First-principles data

We ran DD-r2SCAN on a nearest-neighbor Al_Si–B_Si pair in 4H-SiC (ground-state configuration in each charge state) (remark: not checked against measurements) and found that its lowest principal value of the elastic dipole tensor for q = -1, E_F = E_VBM (positive = expansive) is -2.6 eV, its median eigenvalue of P_ij for q = -1 and E_F = E_v (positive = lattice expansion) is -0.8 eV and its largest eigenvalue of the defect force-dipole tensor at charge -1, with the Fermi level at the valence band edge (positive when the defect expands the lattice) is 5.2 eV.

We ran r2SCAN on a nearest-neighbor Cd_Ga–Cd_Ga pair in GaN (ground-state configuration in each charge state) (remark: not checked against measurements) and found that its minimum principal component of the elastic dipole tensor for q = 0 (positive = expansive) is 17.5 eV, its P_2 (q = 0), elastic dipole tensor eigenvalue with P_1 ≤ P_2 ≤ P_3 (positive for expansion) is 18.2 eV and its largest principal value of the elastic dipole tensor in charge state 0 (positive for lattice expansion) is 24.0 eV.

We ran HSE06 on a nearest-neighbor Ca_Hf–N_O pair in monoclinic HfO2 (space group P21/c) (ground-state configuration in each charge state) (remark: the supercell may bias an open shell's anisotropy; not checked against measurements) and found that its lowest principal value of the elastic dipole tensor for q = +1, E_F = E_VBM (positive = expansive) is 9.3 eV, its median eigenvalue of P_ij for q = +1 and E_F = E_v (positive = lattice expansion) is 14.5 eV and its largest eigenvalue of the defect force-dipole tensor at charge +1, with the Fermi level at the valence band edge (positive when the defect expands the lattice) is 18.3 eV.

We ran PBEsol on interstitial Ta in α-Al2O3 (space group R-3c) (in the lowest form on its migration path) (remark: a rival form or path lies close; the supercell may bias an open shell's anisotropy; not checked against measurements) and found that its lowest principal value of the elastic dipole tensor for q = +2, E_F = E_VBM (positive = expansive) is 27.8 eV, its median eigenvalue of P_ij for q = +2 and E_F = E_v (positive = lattice expansion) is 31.0 eV and its largest eigenvalue of the defect force-dipole tensor at charge +2, with the Fermi level at the valence band edge (positive when the defect expands the lattice) is 46.2 eV.